Computed values

Crystal  Space group  System  Functional  Median mean free path of heat-carrying phonons [nm]  Median group velocity of heat-carrying phonons [km/s]  Thermal-conductivity-weighted median phonon lifetime [ps]
CsNaHfO3  Cmcm  at 600 K  r2SCAN  9.0  2.2  5.0
GdAl3(BO3)4  R32  at 600 K  r2SCAN  8.8  3.3  2.5